Q: What does ωB97M-V/C-PCM//B3LYP-D4 give for the aqueous oxidation of the Si-H bond of SiH(SiH3)F-H (a cluster model of silicon) by H2O2 (3 further explicit waters, etchant at 1 mol/L, multistep oxidation) (remark: this method missed its lab check)?
A: The Gibbs energy barrier at 25 °C (largest rise from the reactants or any minimum reached first) is 120.8 kJ/mol and the log10 of the Eyring rate per bond in s⁻¹ (25 °C, 1 mol/L of etchant) is -8.4.